Computed values

compound  symmetry  case  theory  aluminum-27 nuclear quadrupole coupling eQV_zz/h [MHz]  atomic spin population (Voronoi partitioning) [electrons]
theta-Al₂O₃  C2/m, No. 12  Hf replacing Al complexed with F replacing O, charge -1, spin 1/2, on the O site with 3 Al at a mean 1.83 Å and the Al site with 6 O at a mean 1.93 Å, about C1 symmetry, nucleus: Al with 5 O at 1.85 to 2.03 Å, 2.86 Å from the atom with the most spin  DD-PBE0 on HSE06 geometries  -4.39  0.151